Computed values

When tetragonal SnO₂ (I4/m) (uniaxially strained by -0.8% along [001]) is calculated with PET-OMat-S (machine-learned potential), the E(ε) − E(0) is 0.734 meV atom⁻¹ and the uniaxial stress (+ tensile, − compressive) is -1.866 GPa.

We ran DFT (PBE) on GeSi5N8 (I-4) (-3% biaxial strain in the (001) plane) and found that its mean in-plane stress (negative in compression) is -9.965 GPa.

When monoclinic LiAsF₄ (C2/m) is calculated with r2SCAN+D3(BJ), the volume per atom is 12 Å3/atom.

When hexagonal NbMoS₄ (P-6m2) (uniaxially strained by +1.5% along [11-20]) is calculated with GFN1-xTB (tight binding), the volume per atom is 17 Å3/atom.